First-principles data

At the DFT (LDA) level, Ruddlesden-Popper Sr2TiO4 with 1 La for Sr and 1 Al for Ti in 4 formula units (lowest arrangement found, stress-free, space group Pmm2, the ideal Ruddlesden-Popper cell's axes a ≤ b, single domain at 0 K and fixed strain) (remark: the same calculation in r2SCAN+rVV10 missed its lab check) shows a lowest principal static permittivity of 19.2, a middle principal static permittivity of 48.5 and a highest principal static permittivity of 50.3.

At the DFT-HSE06 level, the C_O-Va_O associate in HfO₂ (#29) (charge -1, spin 1/2, on the O site with 3 Hf at a mean 2.10 Å and the O site with 4 Hf at a mean 2.18 Å, about C1 symmetry, nucleus: Hf with 6 O at 2.09 to 2.21 Å, with the most spin) (remark: hardly checked against measurements for such a metal; this charge is never the stable one; the electron may be partly the host's own; the orbital term is left out, and may be large; the isotropic part lacks core polarization) shows a principal ¹⁷⁷Hf hyperfine value (smallest in size) of 281 MHz, a principal ¹⁷⁷Hf hyperfine value (middle in size) of 284 MHz and a principal ¹⁷⁷Hf hyperfine value (largest in size) of 331 MHz.

At the scalar-relativistic LDA level, a neutral In atom interacting with a neutral Xe atom in vacuum (lowest-energy electronic solution found, vs. two non-interacting atoms) (remark: not checked against measurements) shows an interaction energy (2.4 Å apart) of 1.652 eV, an interaction energy (2.6 Å apart) of 0.667 eV, an interaction energy (2.8 Å apart) of 0.177 eV, an interaction energy (3 Å apart) of -0.050 eV, an interaction energy (3.25 Å apart) of -0.149 eV and an interaction energy (3.5 Å apart) of -0.158 eV.

According to DFT-HSE06, Ti_Ga in GaAl₇N₈ (#8) (alloy with ordered site occupancies) has a distance from the Ti atom to its nearest neighbour, N (charge +1) of 1.90 Å, a displacement of the Ti atom from the lattice site (charge +1) of 0.04 Å, a distance from the Ti atom to its nearest neighbour, N (charge 0) of 1.96 Å, a displacement of the Ti atom from the lattice site (charge 0) of 0.11 Å, a distance from the Ti atom to its nearest neighbour, N (charge -1) of 2.06 Å and a displacement of the Ti atom from the lattice site (charge -1) of 0.23 Å.